Simulation summary

HSE06+D3(BJ) run on Se2Te4Zr3 in P-3m1 finished: bulk modulus B0 = 38 GPa
rev-vdW-DF2 run on As2S2Se in R-3m finished: bulk modulus B0 = 41 GPa